Computed values

low-density a-InGaZnO₄ (ρ = 5.24 g/cm³), O atom (bonded to 2 Ga and 2 Zn; to 1 Ga and 2 Zn without the defect; 3.82 Å from the defect) at an O vacancy (charge +2; the missing O was bonded to 1 In, 2 Ga and 1 Zn; nearest metals Ga at 1.9 Å, Ga at 2.0 Å, Zn at 2.1 Å, In at 2.5 Å and Zn at 3.7 Å) by r²SCAN (remark: not checked against measurements; a learned potential made the glass; includes a lasting rearrangement of the glass; without the cell's charged background, about 0.2 eV higher per unit of positive charge; with the core hole its sign may differ) => initial-state O 1s binding-energy shift (relative to its element's mean in the defect-free film) 0.04 eV, initial-state O 1s binding-energy shift (relative to the same atom without the defect) -0.03 eV